Compound & Space group & System & Functional & Result \\
\hline
CCo2 & Pnnm, orthorhombic & -2.25% equibiaxial strain in (001) & PBEsol & DOS near E_F (about ±0.2 eV) 0.871 states/eV per atom; strain energy per atom 13.31 meV atom⁻¹; direction-averaged in-plane stress σ_ip (positive for tension) -11.16 GPa \\
Ge5C & P21 & - & r2SCAN & DOS near E_F (about ±0.4 eV) 0.267 states/eV per atom \\